Crystal, Space group, Method, Result
ScInAl2N4, C2/m, SCAN+rVV10, V/N 10 Å³/atom
C10H10F6ClN2P, C2/m, HSE06+D3, crystal density 1.607 g/cm^3; ⟨dNN⟩ 1.251 angstrom; unit-cell parameter a 12.87 angstrom; cell length b 6.650 angstrom; cell parameter along the c axis 8.383 angstrom; β (conventional cell) 102.7 °